DFT results

formula; functional; remark; result
Re single atom on suspended monolayer h-BN containing a four-atom vacancy cluster (B + 3 nearest neighbours); rev-vdW-DF2 on r2SCAN+rVV10 geometries; "the same calculation in r2SCAN+rVV10 missed its lab check; the path didn't fully converge"; energy relative to an adatom on the pristine sheet at the transition state for passing through -3.11 eV
single Re atom on free-standing monolayer 1H-TaS2 with a single Ta vacancy; RPBE on rev-vdW-DF2 geometries; "the same calculation in r2SCAN+rVV10 missed its lab check; the top is a crossing of two electronic states"; energy relative to an adatom on the pristine sheet at the transition state for passing through -0.80 eV
one Re atom on free-standing graphene with a N-substituted C monovacancy (3 N atoms replacing the rim atoms); RPBE on r2SCAN+rVV10 geometries; the same calculation in r2SCAN+rVV10 missed its lab check; energy relative to an adatom on the pristine sheet at the transition state for passing through -2.05 eV
single Re atom on freestanding 1T-SnS2 monolayer with two S vacancies at nearest sites on opposite faces; RPBE on r2SCAN+rVV10 geometries; the same calculation in r2SCAN+rVV10 missed its lab check; energy relative to an adatom on the pristine sheet at its deepest site -0.96 eV
single Re atom on freestanding monolayer 1H-MoS2 with one Mo and its six coordinating S atoms removed; RPBE on r2SCAN+rVV10 geometries; "the same calculation in r2SCAN+rVV10 missed its lab check; includes a lasting relaxation of the sheet; the empty opening is metastable"; energy relative to an adatom on the pristine sheet at the transition state for passing through -5.93 eV